r²SCAN with spin–orbit coupling gives Rb2AgBrCl6 (I4/mmm) a spin splitting of the valence band of 0.00 meV, a valence-band spin-splitting coefficient α of 0.00 eV Å, a SOC-induced conduction-band spin splitting of 0.00 meV and a linear spin-splitting coefficient of the conduction band of 0.00 eV Å.

r2SCAN predicts that monoclinic Sc$_6$PTe$_3$Se$_2$ (C2/m) has an unscreened Drude plasma frequency ħω_p of 2.15 eV, a smallest principal Drude plasma energy ħω_p of 1.38 eV, a lowest plasmon frequency of 17.36 eV, an α$_s$ (opaque sample) of 59 %, a fraction of daylight transmitted by a 10-nm-thick film of 57 % and an energy width ΔE of the hyperbolic window of 0.00 eV.